First-principles data

L21 Co2HfSi
functional: r²SCAN
minimum Co–Hf interatomic distance: 2.56 Å
minimum Co–Si interatomic distance: 2.56 Å

Al8Pd4Sr in I4/mmm, No. 139
functional: r²SCAN
minimum Pd–Al interatomic distance: 2.61 Å
smallest aluminum–aluminum separation d_min: 2.66 Å
minimum Sr–Al interatomic distance: 3.12 Å

CdCeCu in P-62m, No. 189
functional: r²SCAN
minimum Cu–Cd interatomic distance: 2.74 Å
minimum Ce–Cu interatomic distance: 3.05 Å

CuNd3Se7Sn in P63, No. 173
functional: r²SCAN+rVV10
minimum Cu–Se interatomic distance: 2.36 Å
minimum Sn–Se interatomic distance: 2.49 Å
minimum Nd–Se interatomic distance: 2.91 Å